With HSE06 hybrid DFT, we obtain for Sc6AtO12 (R-3, rhombohedral) a maximum absolute local magnetic moment on O (atomic-sphere integration) of 0.14 μB.
With r2SCAN meta-GGA, we obtain for Li3Pa3USe8 (R-3m, rhombohedral) a theoretical VBM–CBM gap of 0.0 eV.
With r2SCAN+U, we obtain for Cr4O3F9 (P1, triclinic) a depth of the opposite-spin VBM below the overall VBM of 1.86 eV and a conduction band edge splitting ΔEc between spin channels of 1.53 eV.
Calculations on Zr3InCN (P-3m1, trigonal) with r2SCAN meta-GGA yield an average interband ε₂ between 800 and 2500 nm of 35.
Calculations on SrPb5Br12 (C2/m, monoclinic) with r2SCAN+rVV10 yield an electron effective mass m* (in-plane) of 0.38 m_e, an electron effective mass mn* (density of states) of 1.1 m_e, a Nc at 300 K of 2.7e+19 cm^-3, an energy separation between the two lowest conduction bands of 0.62 eV, a hole effective mass mp* of 2.4 m_e and a hole eff. mass (in-plane) of 1.8 m_e.
With r2SCAN meta-GGA, we obtain for CrRuZn (I4mm) a DOS at the Fermi level of 0.33 per eV per atom.
With r2SCAN+rVV10, we obtain for K2NbCl6 (P4/mnc) an average electron effective mass of 3.00 m_e.
Calculations on KRuHCl6 (P-1, triclinic) with r2SCAN+rVV10 yield a theoretical VBM–CBM gap of 0.4 eV.
Calculations on AgCrO4 (C2/m, monoclinic) with r2SCAN+rVV10 yield an electron effective mass along b of 1.5 m_e, an electron effective mass along a direction 23° from [101] of 6.3 m_e and an electron effective mass along a direction 19° from [10−1] of 31 m_e.
Calculations on SrMgRh2Ge2 (P4mm) with r2SCAN meta-GGA yield an ε2^inter(0.5 eV) of 14, an ε2^inter(0.75 eV) of 19, an ε2^inter(1 eV) of 24, an ε2^inter(1.25 eV) of 22, an ε2^inter(1.5 eV) of 19 and an ε2^inter(2 eV) of 15.
With r2SCAN meta-GGA, we obtain for Cu5AgAu4 (P4/mmm) a DOS at the Fermi level of 0.28 per eV per atom.
Calculations on PuRhHg (Cmcm, orthorhombic) with r2SCAN meta-GGA yield an ε2^inter(3 eV) of 15 and an ε2^inter(5 eV) of 7.6.